Formula & Space group & Theory & Result \\
\hline
AlIr$_4$Sc$_2$Si$_3$ & P$\bar{4}$m2, tetragonal & r2SCAN meta-GGA & nearest neighbours (Ir–Si) 2.30 Å; nearest neighbours (Ir–Al) 2.44 Å; nearest neighbours (Sc–Ir) 3.05 Å \\
Na3RhO4 & P2/c & r2SCAN meta-GGA & nearest neighbours (Rh–O) 1.91 Å; nearest neighbours (Na–O) 2.25 Å \\
Pt$_2$MoW & Pmm2, orthorhombic & r2SCAN meta-GGA & nearest neighbours (Mo–Mo) 2.73 Å; nearest neighbours (Pt–Pt) 2.73 Å; nearest neighbours (W–W) 2.73 Å \\
LiNaBrCl & P6$_3$mc, hexagonal & r²SCAN+rVV10 & nearest neighbours (Li–Cl) 2.25 Å; nearest neighbours (Li–Br) 2.59 Å; nearest neighbours (Na–Cl) 2.66 Å \\
Sn$_3$Pt$_4$MgBa$_2$ & P$\bar{4}$m2, tetragonal & r2SCAN meta-GGA & nearest neighbours (Pt–Sn) 2.70 Å; nearest neighbours (Mg–Pt) 2.73 Å; nearest neighbours (Ba–Pt) 3.55 Å \\
MgY$_3$Sr$_3$Te$_8$ & R$\bar{3}$m, rhombohedral & r²SCAN+rVV10 & nearest neighbours (Mg–Te) 3.05 Å; nearest neighbours (Y–Te) 3.08 Å; nearest neighbours (Sr–Te) 3.26 Å \\
Y2Pt9In & P4/mmm & r2SCAN meta-GGA & nearest neighbours (Pt–In) 2.83 Å; nearest neighbours (Pt–Pt) 2.83 Å; nearest neighbours (Y–Pt) 2.88 Å \\
Al$_2$Au$_6$Cr & Fmmm, orthorhombic & r2SCAN meta-GGA & nearest neighbours (Au–Al) 2.66 Å; nearest neighbours (Cr–Au) 2.75 Å \\
Cr$_3$Nb$_2$Si & R$\bar{3}$m, rhombohedral & r2SCAN meta-GGA & nearest neighbours (Cr–Cr) 2.41 Å; nearest neighbours (Cr–Si) 2.47 Å; nearest neighbours (Nb–Si) 2.83 Å \\
Ba$_6$Ge$_2$NF & Fm$\bar{3}$m, cubic & r²SCAN+rVV10 & nearest neighbours (Ba–N) 2.63 Å; nearest neighbours (Ba–F) 2.77 Å; nearest neighbours (Ba–Ge) 3.82 Å \\
Sr2CuAu3As4 & P-4m2 & r2SCAN meta-GGA & nearest neighbours (Au–As) 2.53 Å; nearest neighbours (Cu–As) 2.62 Å; nearest neighbours (Sr–As) 3.37 Å \\
Fe$_2$K$_2$Rb$_4$O$_5$ & C2/m, monoclinic & r²SCAN+U & nearest neighbours (Fe–O) 1.86 Å; nearest neighbours (K–O) 2.62 Å; nearest neighbours (Rb–O) 2.82 Å \\